GaNi2Zr2 (space group Immm, #71)
functional: r2SCAN
electron occupation of the 4p subshell per gallium atom: 2.7
occupied Ga 4p band centre relative to EF: -2.93 eV